First-principles data

Compound  Symmetry  System  Functional  Result
K2LiBO3  P1  N substituting for O (site 3 of 3), 1 in 18  SevenNet-0 (machine-learned potential)  substitution energy 4.9 eV
K5AuO2Te  P4/mmm  neutral Te vacancy, 36-atom cell  r²SCAN  mean outward shift of the defect site's first shell of neighbours 0.068 Å; largest shift of a host atom 0.105 Å
CuHgO2  C2/m  (010) surface, 9.0 Å film  r²SCAN  electron affinity 4.5 eV
SiGeBi6O14  C2  -  GGA-PBEsol  density of states within about 0.4 eV of the Fermi level 0.281 states/eV per atom